Simulation summary

[rMS-RPBEl] orthorhombic Sc3 Se1 [Pnma, no. 62], In_Sc center (14-fold site), substitution level 1/24 (remark: doubtful: it includes the strain energy of another functional's geometry): ΔE_sub = 0.05 eV
[BEEF-vdW] BaPdZnSb2 [Cmme]: electronic density of states near the Fermi level (within about 0.4 eV) = 0.302 states/eV per atom
[DFT-HSE06] trigonal Al2 Ga1 N2 P1 [P3m1, no. 156]: theoretical VBM–CBM gap = 0.00 eV
[HISS] monoclinic Li1 O2 Rb1 Zn1 [C2/m, no. 12], (110) facet, 12.7 Å thin film: theoretical minimum direct band gap = 3.535 eV
[DFT-HSE06] rhombohedral Cr4 Se8 Sr1 [R3̄m, no. 166]: maximum spin magnetic moment on a single atom = 3.029 μB
[r2SCAN+D3(BJ)-ATM] rhombohedral Ca2 Rh3 Zn1 [R3̄m, no. 166], neutral Rh_Zn center, simulation box of 24 atoms: electronic density of states near the Fermi level (within about 0.4 eV) = 0.682 states/eV per atom
[r2SCAN+rVV10] tetragonal Ga1 Pd1 Rh1 [I4mm, no. 107], Au_Pd center, substitution level 1/9: electronic density of states near the Fermi level (within about 0.4 eV) = 0.578 states/eV per atom
[DFT-HSE06] Mn3WO6 [R-3], neutral Mn vacancy, 40-atom cell (remark: not the ground state): theoretical HOMO-LUMO energy gap ΔEHL = 1.687 eV, total magnetization of the cell = 53 μB, maximum spin magnetic moment on a single atom = 4.364 μB
[MEAM (force field)] tetragonal Ni1 V8 [I4/mmm, no. 139], (100) facet, 17.4 Å thin film: surface energy σ = 2.59 J m-2
[AM05] monoclinic Cr1 P8 Ti1 [C2, no. 5]: electronic density of states near the Fermi level (within about 0.4 eV) = 0.418 states/eV per atom, near-EF spin polarization = -18.81 %, maximum spin magnetic moment on a single atom = 0.707 μB
[DFT (LDA)] rhombohedral Bi2 In1 Se4 [R3̄m, no. 166], two-dimensional crystal, 2 layers thick: electron work function = 4.98 eV
[AM05] B2 ruthenium aluminide [Pm3̄m, no. 221], Re_Al center, substitution level 1/16: electronic density of states near the Fermi level (within about 0.4 eV) = 0.688 states/eV per atom